Computed values

Formula  Space group  System  Method  Result
ScAlO3  Pmn21  on the lattice of GaAlO3  DFT-HSE06  avg. NN distance r_NN 1.762 Å; ⟨d_NN⟩ (Sc site, 4-fold coordination) 1.949 Å
InTe  Fm-3m  +3% shear strain between [001] and [110]  DFT-r2SCAN  avg. NN distance r_NN 3.115 Å; shortest bond length from Te to its first coordination sphere 3.115 Å; longest Te–neighbour distance in the first coordination sphere 3.115 Å
Cd2Ca3  P-3m1  cell parameters taken from Ca3Ag2  DFT-r2SCAN  avg. NN distance r_NN 3.108 Å; ⟨d_NN⟩ (Cd site, 11-fold coordination) 3.282 Å
RbCdP  P4/nmm  on the lattice of KCdP  DFT-r2SCAN  avg. NN distance r_NN 2.939 Å; ⟨d_NN⟩ (Rb site, 13-fold coordination) 3.592 Å
AlRbTe2  I4/mcm  cell parameters taken from KAlTe2  DFT-r2SCAN  avg. NN distance r_NN 2.852 Å; ⟨d_NN⟩ (Rb site, 10-fold coordination) 3.647 Å
hexagonal La2O3  P-3m1  +3.6% shear strain between [1-100] and [0001]  DFT-r2SCAN  avg. NN distance r_NN 2.431 Å; shortest bond length from La to its first coordination sphere 2.365 Å; longest La–neighbour distance in the first coordination sphere 2.794 Å
PdBaO3  P6_322  cell parameters taken from CaPdO3  DFT-HSE06  avg. NN distance r_NN 2.040 Å; ⟨d_NN⟩ (Ba site, 6-fold coordination) 2.429 Å
Al2SiSe  I-42d  cell parameters taken from Al2SiTe  DFT-r2SCAN  avg. NN distance r_NN 2.540 Å; ⟨d_NN⟩ (Se site, 4-fold coordination) 2.667 Å
MoV  Cmm2  cell parameters taken from NbMo  DFT-r2SCAN  avg. NN distance r_NN 2.756 Å; average first-shell bond length around the V site 2.919 Å
Sc2VZn  P4/mmm  on the lattice of Sc2NbZn  DFT-r2SCAN  avg. NN distance r_NN 2.979 Å; ⟨d_NN⟩ (V site, 12-fold coordination) 3.027 Å
Hg2Cd2MgTe5  R3m  under biaxial strain of +2% in the (0001) plane, other dimensions fixed  DFT-r2SCAN  avg. NN distance r_NN 2.862 Å; shortest bond length from Te to its first coordination sphere 2.832 Å; longest Te–neighbour distance in the first coordination sphere 2.885 Å
ZrHfMg2N4  P2/m  under biaxial strain of +3.6% in the (010) plane, other dimensions fixed  DFT-r2SCAN  avg. NN distance r_NN 2.259 Å; shortest bond length from Zr to its first coordination sphere 2.241 Å; longest Zr–neighbour distance in the first coordination sphere 2.275 Å
In4TeSe2S  Cm  under biaxial strain of -4.5% in the (100) plane, other dimensions fixed  r2SCAN+D3(BJ)  avg. NN distance r_NN 2.585 Å; shortest bond length from Se to its first coordination sphere 2.591 Å; longest Se–neighbour distance in the first coordination sphere 2.620 Å
Sc4Sb3Se  Pm-3m  cell parameters taken from Sc4As3Se  DFT-r2SCAN  avg. NN distance r_NN 2.733 Å; ⟨d_NN⟩ (Sb site, 6-fold coordination) 2.733 Å
InAg2Ti  P2/m  cell parameters taken from ZrAg2In  DFT-PBEsol  avg. NN distance r_NN 2.772 Å; ⟨d_NN⟩ (Ti site, 14-fold coordination) 3.089 Å
Ga2Ni4TiY  P-6m2  cell parameters taken from YScNi4Ga2  DFT-r2SCAN  avg. NN distance r_NN 2.501 Å; ⟨d_NN⟩ (Ti site, 14-fold coordination) 2.801 Å